With ωB97X-D3(BJ), we obtain for the reactant complex (RC) of Ir(Me-amd)(CO)2 + SiH2Cl2 → IrH(Me-amd)(SiHCl2)(CO)2, a gas-phase oxidative addition (singlet; Me-amd: N,N'-dimethylacetamidinate) a Si–H distance (bond broken in the reaction) of 1.47 Å, a Si–H Mayer BO (bond cleaved in the reaction) of 0.93, a r(Ir–Si) for the bond made in the reaction of 3.63 Å, an iridium-silicon bond order from Mayer analysis for the bond that the reaction forms of 0.04, a r(Ir–H) for the bond made in the reaction of 3.02 Å and an iridium-hydrogen bond order from Mayer analysis for the bond that the reaction forms of 0.00. With DFT (r2SCAN), we obtain for an O atom (bonded to 2 In and 2 Zn; 3.02 Å from the defect) at two interstitial H from a split H2 (charge 0; as one H on metal and a hydroxyl; the metals nearest to either H are Zn at 1.6 Å, Zn at 2.4 Å, In at 2.5 Å, Zn at 2.6 Å and In at 2.7 Å) in a-In-Zn-O (cation ratio In:Zn = 2:1) (remark: not checked against measurements; a learned potential made the glass; with the core hole its sign may differ) an initial-state O 1s binding energy relative to the average for oxygen in the defect-free film of 0.20 eV and an initial-state oxygen 1s core-electron binding energy minus that of the same atom without the defect of 0.00 eV. Calculations on a surface Hf atom (bonded to 4 O and 2 F, and to O of the adsorbate; 3.3 Å below the adsorbate-free surface's top heavy atom) beside intact adsorbed H2O2 on am-HfO2 with a surface F concentration of 6.7 at./nm² (surface coverage 0.84 nm⁻²) with HSE06 ΔSCF on r2SCAN+rVV10 geometries (remark: its lab check passed, but had no case like this; one small patch, and a learned potential made the glass; the surface is metastable, as it has a lower form; its calibration, in a metal, may not carry over; a bond of the surface opens; less sure for a transition metal in a compound) yield a BE(Hf 4f7/2) relative to E_vac of the surface prior to adsorption (single-line experimental calibration) of 22.75 eV. With HSE06-D3(BJ)//r2SCAN+rVV10, we obtain for the etch reaction FeCl2(s) + 2 Hhfac(g) → Fe(hfac)2(g) + 2 HCl(g) of FeCl2 bulk phase (space group C2/m) (remark: only r2SCAN+rVV10 has a lab check's verdict) an overall reaction energy per atom removed of 1.65 eV. Calculations on the reaction Si-H* + Cu(dmap)2 → Si-Cu(dmap)* + Hdmap (ligand exchange on a hydrogen-ended surface; dmap = 1-dimethylamino-2-propoxo) on H-terminated Si(100)-(2×1) with one H per dimer atom (1.18 nm² supercell) with HSE06-D3(BJ)//r2SCAN+rVV10 with a ωB97M-V cluster correction (remark: not checked against measurements; a lower path may exist; crowded by its periodic images; the saddle may be that of another motion) yield an activation barrier relative to the adsorbed state of 0.62 eV, a TS energy vs. separated reactants of -0.17 eV and a reverse activation energy from the adsorbed products of 0.60 eV. Calculations on one Sc atom filling a single Si vacancy 1.6 Å beneath the Ni/Si-terminated (010) facet of NiSi (indices refer to a cell with b < a < c) with r2SCAN+rVV10 on rescaled rev-vdW-DF2 geometries (remark: the same calculation in rev-vdW-DF2 missed its lab check on pure metals) yield an energy to replace one silicon atom with scandium using the elemental solids as reservoirs of 0.07 eV and an E_segr from a like site at 5.0 Å depth to this site (negative if exothermic) of -0.28 eV. Calculations on an iron dopant on a titanium site (Fe_Ti) in Al1 N1 Ti2 (space group P63/mmc) with RPBE on r2SCAN geometries yield a magnetic moment on the Fe atom of 2.35 Bohr magnetons. With rev-vdW-DF2 with HSE06 band edges, we obtain for a gold dopant on an aluminum site (Au_Al) in zincblende AlP (atoms exchanged with reservoirs of the pure elements) (remark: not checked against measurements) a formation energy for EF in the middle of the band gap of 3.06 eV and a preferred defect charge q with the electron chemical potential at mid-gap of -1 e. Calculations on an O atom (bonded to 1 Si at 1.75 Å and 2 Hf at 2.09 to 2.17 Å; 1.9 Å from the defect's centre; 1.2 Å into the amorphous HfSiO4 from the interface) at an O vacancy (charge +2; 2.8 Å into the amorphous HfSiO4 from the interface) in a stack of HfSiO4 on (001) silicon with HSE06 ΔSCF (remark: atoms' shifts narrowly missed their lab check; one small model of the interface) yield a XPS binding-energy shift of O 1s from the same atom's defect-free value of 1.77 eV. Calculations on Zr on Y's site next to interstitial H in cubic Y2O3 (space group Ia-3) (charge -1, C1 symmetry, local vibrational mode: the highest of 3) with HSE06 at r2SCAN's lattice yield a harmonic vibrational frequency of 1180 cm⁻¹. Calculations on a platinum interstitial defect (Pt_i) in zircon-type HfSiO4 (in the lowest-lying minimum on its diffusion path) with hybrid DFT (HSE06) (remark: not checked against measurements) yield a relaxation volume in charge state 0 of 11.7 Å³. Calculations on a Si atom (bonded to 3 H and N) of intact adsorbed trisilylamine on hydroxylated wurtzite ZnO(0001) with a bridging OH density of 5.6 × 10¹⁴ cm⁻² (surface coverage 0.92 nm⁻²) with PBEsol ΔSCF on r2SCAN+rVV10 geometries (remark: its lab check passed, but had no case like this; the slab has an unscreened polarization field; the slab's own field lowers the top's lines by roughly 0.2 eV against the substrate's; at best metastable, as a reacted form is lower; a bond of the surface opens) yield a BE(Si 2p3/2) relative to E_vac of the surface prior to adsorption (single-line experimental calibration) of 104.11 eV. With HSE06 on r2SCAN+rVV10 geometries, we obtain for Pca2₁ ZrO2 with Si on 3.12% and Ti on 3.12% of the cation sites (stress-free, single Zr30SiTiO64 special quasirandom structure, collective polarization reversal through the Pbcm intermediate with oxygen crossing the cation planes) (remark: not checked against measurements; the polar phase is strongly distorted) a polarization switching barrier of 168.2 meV per formula unit. With HSE06 on r2SCAN geometries, we obtain for vanadium on the aluminum sublattice at a threading mixed dislocation with b = 1/3⟨11-23⟩ in Al1 N1 (space group P63mc) (slip vector 1/3⟨11-23⟩, slip plane (1-100), line sense [0001], minimum-energy core found, single defect in a cell 10.0 Å long along the line) (remark: the same calculation in r2SCAN missed its lab check in Si; may not be converged with the cell's size) a dislocation binding energy for a Fermi level 1.35 eV above the valence band maximum, positive if attractive of 1.95 eV and a dislocation binding energy for a Fermi level 4.15 eV above the valence band maximum, positive if attractive of 1.67 eV. Calculations on hexagonal GaN (P63mc) in which Sn substitutes for 1.39% of the N (dopant concentration 6.1×10²⁰ cm⁻³) (non-SOC calculation, ordered array of neutral impurities, host at its undoped r2SCAN lattice constants) with TASK on r2SCAN geometries (remark: not checked against measurements) yield a calculated ΔEg on doping (host-like band edges) of 0.090 eV. With r2SCAN-D4//ωB97X-D3(BJ), we obtain for the gas-phase dissociative ionization e⁻ + WCl5(NEt2) → WCl5 + NEt2⁺ (rearranged) + 2 e⁻ (remark: not checked against measurements) a thermochemical onset at 0 K of 7.45 eV. Calculations on an O atom (bonded to 1 In, 1 Ga and 1 Zn; 2.80 Å from the defect) at an O vacancy with one H 3.5 Å away (charge -1; as H on metal; the missing O was bonded to 3 In and 1 Zn; the metals nearest to the vacant site are Zn at 1.5 Å, Zn at 1.7 Å, Zn at 1.8 Å, Zn at 2.4 Å and Zn at 3.2 Å) in glassy InGaZnO4 with DFT (r2SCAN) (remark: not checked against measurements; a learned potential made the glass; metals trap two of the electrons, and in HSE06 such forms are almost never as stable as charge +1; includes a lasting rearrangement of the glass; without the cell's charged background, about 0.2 eV higher per unit of positive charge; with the core hole its sign may differ) yield an initial-state O 1s binding energy relative to the average for oxygen in the defect-free film of 0.04 eV and an initial-state oxygen 1s core-electron binding energy minus that of the same atom without the defect of -0.01 eV. With DD-RSH-CAM, we obtain for a selenium dopant on a nitrogen site (Se_N) in anosovite-type Ta3N5 (8f position, CN = 3 (Ta), average neighbour distance 2.01 Å) a dNN(Se–N) at q = +5 of 1.82 Å, a Se displacement from the ideal lattice site, charge state +5 of 2.06 Å, a dNN(Se–N) at q = +3 of 1.95 Å, a Se displacement from the ideal lattice site, charge state +3 of 1.54 Å, a dNN(Se–Ta) at q = +1 of 2.46 Å and a Se displacement from the ideal lattice site, charge state +1 of 1.00 Å. Calculations on cleavage fracture on a (111) plane decorated with P_Ir substitutional defects in Ir (space group Fm-3m) (1 P per 4 primitive in-plane unit cells (planar density 3.91 × 10¹⁴ cm⁻²), electrically neutral cell, fracture plane between layers initially 2.22 Å apart) with r2SCAN+rVV10 on r2SCAN geometries (remark: not checked against measurements) yield a relaxed work of separation W_sep (both surfaces combined) of 4.96 J/m^2. With r2SCAN on r2SCAN+rVV10 geometries, we obtain for a surface N atom (bonded to H and Si, and to Si of the adsorbate; donating an H bond to N; level with the adsorbate-free surface's top heavy atom) beside the adsorbed product of the step N-Si(SiCl3)Cl2* + H → N-Si(SiCl3)Cl* + HCl (earlier: Si2Cl6 binds at N-H and loses Cl as HCl; SiCl3 = trichlorosilyl) on β-Si3N4 (0001) facet functionalized with NH2 at 6.0/nm² and NH at 6.0/nm² (surface coverage 0.67 nm⁻²) (remark: the product may have lower forms) a Bader effective charge of nitrogen in the ground state of -2.00 e, a Bader charge on N in the core-hole state, including the charge of the hole of -1.61 e, a local spin magnetic moment on N in the ground state of 0.11 Bohr magnetons and a local spin moment of N in the presence of the core hole of 0.05 Bohr magnetons. With hybrid DFT (HSE06), we obtain for a •N≡Ga3 dangling bond with an added F, near the interface of Si3N4 on polar-face GaN (at a depth of 1.0 Å in GaN, measured from interface 2 between its N face (000-1) and Si3N4) (remark: one site in one model; the site was built around H, so may be tight; a lower structure may be missing; a nearby site is lower; a lower state of another sort isn't counted; not checked against measurements) a F binding energy at fixed charge state q = 0 (free-atom reference, positive = bound) of 2.71 eV and a F binding energy Eb (free-atom reference, EF at the GaN VBM, positive = bound) of 2.71 eV. With RPBE ΔSCF on r2SCAN+rVV10 geometries, we obtain for an N atom (in C6H18N3Si; bonded to 2 C and Si, and to Pt of the surface; one of 2 alike) of reacted SiH(NMe2)3 (split into C6H18N3Si (on Pt) and H (on Pt)) on bare Pt(111) (coverage 0.94 per nm²) (remark: not checked against measurements; other products may be lower) a ΔBE(N 1s) vs. N bonded to 2 C and Si in SiH(NMe2)3(g) (adsorbate-free surface work function added) of 0.83 eV. Calculations on a gain peak (mostly the antisymmetric deformation of CH3 bonded to Si) in the infrared difference spectrum (after less before, reacting groups only, field normal to the surface, 20 cm-1 line width) of the step O-H* + SiMe3(NC4H8) → O-SiMe2(NC4H8)* + CH4 on α-cristobalite SiO2(101) slab bearing 4.9 single silanols (≡Si-OH) per square nanometer of surface (1.6 nm² surface cell) with r2SCAN+rVV10 (remark: not checked against measurements; the product may have lower forms) yield an increase in IIR per cell, reported as one line of the same peak amplitude of 5.6 km/mol. With LAK on r2SCAN+rVV10 geometries, we obtain for Br-doped HfS2 (P3̅m1), 2.08% Br_S, 6.2×10²⁰ cm⁻³ (layered bulk, neutral dopants in a periodic supercell, undoped r2SCAN+rVV10 lattice parameters, without SOC) (remark: the same calculation in HSE06 missed its lab check) an optical effective mass of electrons m*_opt of 0.756 m₀ and a bare free-carrier plasmon energy of 1.06 eV. Calculations on one impact of a neutral 35 eV Ar atom on O/Mo(110) (2×1), θ = 0.5 ML, threefold-hollow adsorption (normal incidence, aim point 0.1 Å from the highest-lying Mo, line–atom distances 1.77 Å (O, 1.1 Å above top) and 1.78 Å (O, 1.1 Å above top), 0 K slab) with RPBE on r2SCAN geometries (remark: not checked against measurements; one trajectory, not a mean) yield a net energy change of the relaxed slab plus any departed species at rest, relative to the pristine slab and the free projectile of 0.36 eV. Calculations on an H atom (neighbours In at 1.84 Å (which has 4 O), In at 2.10 Å (5 O); nearest O at 2.47 and 2.63 Å; H at 2.12 Å) at an O vacancy holding two H (charge 0; as two H on metals; the missing O was bonded to 3 In and 1 Zn; nearest metals Zn at 2.3 Å, In at 2.3 Å, In at 2.4 Å, In at 2.5 Å and In at 3.0 Å) in amorphous In-Ga-Zn-O (In:Ga:Zn = 1:3:6) with DFT (r2SCAN) (remark: such values missed their lab check, which had only other elements; a learned potential made the glass) yield a C_Q(²H) of 0.040 MHz and an EFG asymmetry parameter η of 0.63. With LAK on r2SCAN geometries, we obtain for α-Ga2O3 (R-3c) with Ge on 6.25% of the Ga sites (2.6×10²¹ cm⁻³) (periodic array of neutral dopants, at the undoped r2SCAN lattice, no spin-orbit coupling) (remark: not checked against measurements) a Fermi energy measured from the bottom of the conduction band of 1.730 eV. With transition-state theory with Eckart tunneling on r2SCAN-D4//ωB97X-D3(BJ) (ωB97X-V for some structures), we obtain for the ligand redistribution WH3(O)F(g) + SiH4(g) → WH4(O)(g) + SiH3F(g) (remark: not checked against measurements) a log₁₀[k∞(100 °C)/(cm³ molec⁻¹ s⁻¹)] of -21.0, a log₁₀[k∞(200 °C)/(cm³ molec⁻¹ s⁻¹)] of -19.4, a log₁₀[k∞(300 °C)/(cm³ molec⁻¹ s⁻¹)] of -18.3 and a log₁₀[k∞(400 °C)/(cm³ molec⁻¹ s⁻¹)] of -17.5. Calculations on a C dangling bond (backed by three Si) near the interface of SiO2 on the polar faces of 4H-SiC (model 2) (0.8 Å into the 4H-SiC from interface 2, the C face, (000-1), of 4H-SiC against SiO2, total charge 0, reaction: C• + H2 → C-H + H) with RPBE (remark: one path at one site in one model; no saddle lies above both ends; the same calculation in HSE06 missed its lab check) yield a reverse energy barrier of 0.04 eV. With CCSD(T) with measured sublimation enthalpies, we obtain for the reaction Ni(CH2CHCH2)Cp(g) + 8 NH3(g) → Ni(s) + 8 HCN(g) + 13 H2(g) a 298 K reaction enthalpy of 12.62 eV. Calculations on the gas-phase protolysis IrF5I + HI → IrF4I2 + HF with r2SCAN-D4//ωB97X-D3(BJ) (remark: the same calculation in ωB97M-V missed its lab check on activation energies; strong spin-orbit coupling is left out) yield a ΔH≠ at T = 298 K, quartet spin surface, step 1 of 2, relative to separated reactants of 29.1 kJ/mol. With r2SCAN+rVV10, we obtain for the reaction Ti-O + NH3 → Ti-NH2 + H-O of one molecule with one Ti-O bond in TiSi2O6 with an amorphous structure (attack on the Ti of one TiO6 unit, at a 2.18 Å bond selected for a low-lying product, leaving O shared by 3 Ti at 92° and 98° to that bond) (remark: a learned potential made the glass; other bonds change too) a ZPVE contribution to the reactant-complex energy (w.r.t. the infinitely separated molecule and glass) of 0.14 eV, a ΔE_ZPE at the TS (vs. free gas + empty glass) of 0.00 eV and a zero-point contribution to the energy of reaction (referenced to the isolated molecule and pristine glass) of 0.10 eV.